Computed values

r2SCAN+rVV10 run on clean Si(100)-p(2×2) surface with asymmetric dimers, surface Si atom (bonded to 3 Si, and to Hf of the adsorbate; 0.1 Å below the adsorbate-free surface's top heavy atom; one of 2 alike) beside intact adsorbed Hf(NEtMe)4, adsorbed at a surface density of 0.42 × 10¹⁴ per cm² finished: shortest Si–Si bond length = 2.35 angstrom, longest Si–Si bond length = 2.39 angstrom, silicon–hafnium bond distance to the adsorbate = 3.17 angstrom